orthorhombic chromium manganese arsenide CrMnAs₂ (Pnnm, orthorhombic) / GGA-PBEsol / cell volume per atom: 15.0 Å³/atom
trigonal Pt₃SSe₅ (P3m1, trigonal) / r2SCAN meta-GGA / electronic density of states near the Fermi level (within about 0.2 eV): 0.151 states/eV per atom